First-principles data

Sr6Pt2Au in P-31m by PET-MAD-S 1.6 (machine-learned potential) => formation energy from the elements -0.66 eV per atom